Within r2SCAN meta-GGA, Hf3Sn2C2 (space group R-3m, #166) is found to have a formation energy of -0.73 eV/atom. K2TiGeO5 (space group P4/nmm, #129) was studied in r2SCAN meta-GGA, where its formation energy equals -2.38 eV/atom. LaAl2N3 (space group Cmc21) was studied in r2SCAN meta-GGA, where its formation energy equals -1.56 eV/atom. Within rev-vdW-DF2, K2Zr3Te4 (space group R3m) is found to have a formation energy of -0.82 eV/atom. Au2Al3Pb (space group P-3m1, #164) was studied in DFT (PBEsol), where its formation energy equals -0.32 eV/atom. Within r2SCAN meta-GGA, Y2BiO (space group P4/nmm, #129) is found to have a formation energy of -2.13 eV/atom. Within r2SCAN meta-GGA, KSm3Ni2Cu6Si6As2 (space group P-4m2, #115) is found to have a formation energy of -0.60 eV/atom. AgW19Te6Se32 (space group R3) was studied in r2SCAN+rVV10, where its formation energy equals -0.46 eV/atom. Within r2SCAN+rVV10, CsLa2Te3 (space group P63/mmc, #194) is found to have a formation energy of -1.78 eV/atom. NaCu3Ti2Ta2O12 (space group Pn-3, #201) was studied in r2SCAN meta-GGA, where its formation energy equals -2.43 eV/atom. Cu3SbTe4 (space group Pmn21) was studied in r2SCAN meta-GGA, where its formation energy equals -0.08 eV/atom. Rb12Zn17GeS24 (space group C2) was studied in r2SCAN meta-GGA, where its formation energy equals -1.11 eV/atom. LaPt5 (space group P6/mmm, #191) was studied in r2SCAN meta-GGA, where its formation energy equals -0.83 eV/atom. Y2Ni2O7 (space group Fd-3m) was studied in r2SCAN+U, where its formation energy equals -2.21 eV/atom. Within r2SCAN meta-GGA, Ta5Ge6 (space group P-1, #2) (spin polarisation off) is found to have a formation energy of -0.10 eV/atom. Within r2SCAN meta-GGA, Y3NbO7 (space group I213, #199) is found to have a formation energy of -3.54 eV/atom. Na2Ba2YB3N6 (space group Fmmm, #69) was studied in HSE06 hybrid DFT, where its formation energy equals -0.99 eV/atom. Within r2SCAN meta-GGA, Gd12Mg3Al10Si6O48 (space group P1, #1) is found to have a formation energy of -3.43 eV/atom. In experiments on SnS (Pnma), the formation enthalpy is -24 kcal/mol (298 K). SnS (space group R3, #146) was studied in r2SCAN+rVV10, where its formation energy equals -0.46 eV/atom. Within r2SCAN+rVV10, Rb2MgHfS4 (space group P2/c) is found to have a formation energy of -1.71 eV/atom. Within r2SCAN meta-GGA, CuAlSn2As4 (space group I-4, #82) is found to have a formation energy of -0.23 eV/atom. Ir8Pd3Hg3CdGa3Al6 (space group Pmm2) was studied in r2SCAN meta-GGA, where its formation energy equals -0.70 eV/atom. Within r2SCAN+rVV10, TbEr3Br6 (space group P2/m, #10) is found to have a formation energy of -1.74 eV/atom. Within r2SCAN meta-GGA, PdGeS (space group Pca21, #29) is found to have a formation energy of -0.49 eV/atom. Within r2SCAN+rVV10, Li3Lu3Pd4Te14 (space group P3m1, #156) is found to have a formation energy of -0.84 eV/atom. Ca7Ti8TcO24 (space group Pm) was studied in r2SCAN meta-GGA, where its formation energy equals -3.27 eV/atom. Within r2SCAN meta-GGA, NaCu3Pd4O12 (space group Im-3, #204) is found to have a formation energy of -0.65 eV/atom. Bi2Se (space group P-3m1) was studied in r2SCAN+rVV10, where its formation energy equals -0.24 eV/atom. Cd2SnGeN4 (space group I-42m) was studied in r2SCAN+rVV10, where its formation energy equals 0.01 eV/atom. Ba2(O2)2·H2O (space group Fmm2, #42) was studied in r2SCAN meta-GGA, where its formation energy equals -1.68 eV/atom. Hf8Ge4Si6SbTe (space group Amm2, #38) was studied in r2SCAN meta-GGA, where its formation energy equals -0.67 eV/atom. Within r2SCAN meta-GGA, SrAgGa6 (space group P4/mmm) is found to have a formation energy of -0.29 eV/atom.